compound  symmetry  system  functional  remark  result
B4 ZnO  -  lithium on the zinc site neighboring lithium on the zinc site, charge -1, spin 1/2, about C1 symmetry, nucleus: Zn with 4 O at 1.93 to 1.99 Å, 3.55 Å from the atom with the most spin  HSE06 hybrid DFT  -  quadrupole coupling eQVzz/h of ⁶⁷Zn -9.22 MHz; field-gradient asymmetry η 0.09; net spin on the atom (in its Voronoi cell) -0.001 electrons; net p spin on the atom (in its PAW sphere) -0.001 electrons
bixbyite In2O3  Ia-3  Ga on In's site next to Zn on In's site, charge 0, spin 1/2, on the In site with 6 O at a mean 2.18 Å and the In site with 6 O at a mean 2.19 Å, about C1 symmetry, nucleus: Zn with 5 O at 2.00 to 2.30 Å, part of the defect, 2.66 Å from the atom with the most spin  r2SCAN on HSE06 geometries  a lower, rearranged state exists  quadrupole coupling eQVzz/h of ⁶⁷Zn -17.4 MHz; net spin on the atom (in its Voronoi cell) 0.009 electrons
zincblende Si₀.₅Ge₀.₅  -  zinc on the silicon site, an ordered alloy, charge 0, spin 1, about C3v symmetry, nucleus: Zn with 4 Ge at 2.37 to 2.46 Å, part of the defect, 2.46 Å from the atom with the most spin  HSE06 hybrid DFT  probably depends on the cell's size; rough, as it's sensitive to the k-mesh  quadrupole coupling eQVzz/h of ⁶⁷Zn -21.3 MHz; field-gradient asymmetry η 0.00
2H-AlN  -  sulfur on the nitrogen site neighboring zinc on the aluminum site, charge +1, spin 1/2, about Cs symmetry, nucleus: Zn with 3 N at 1.91 to 2.14 Å and 1 S at 2.23 Å, part of the defect, 2.14 Å from the atom with the most spin  HSE06 hybrid DFT  the sign means little, as η is near 1  quadrupole coupling eQVzz/h of ⁶⁷Zn -45.0 MHz; field-gradient asymmetry η 0.95
wurtzite GaN  P6₃mc, hexagonal  zinc on the gallium site neighboring zinc on the gallium site, charge 0, spin 1, about Cs symmetry, nucleus: Zn with 4 N at 1.99 to 2.06 Å, part of the defect, 2.06 Å from the atom with the most spin, mean of 2 alike  HSE06 hybrid DFT  probably depends on the cell's size  quadrupole coupling eQVzz/h of ⁶⁷Zn 22.7 MHz; field-gradient asymmetry η 0.58; net spin on the atom (in its Voronoi cell) 0.043 electrons; net s spin on the atom (in its PAW sphere) -0.013 electrons; net p spin on the atom (in its PAW sphere) 0.015 electrons; net d spin on the atom (in its PAW sphere) 0.048 electrons